DFT results

Formula  Symmetry  System  Theory  Energy of formation [eV]
Hg3Zn5S4Te4  Pm  neutral Hg interstitial, 32-atom cell, from the pure elements  SevenNet-0+D3(BJ) (machine-learned potential)  0.9
magnesium cadmium zinc oxide Mg6CdZnO8  Cmmm  neutral oxygen monovacancy (next to 5 Mg and 1 Zn), vs. pure elements, 32 atoms/cell  DFT-r2SCAN  6.6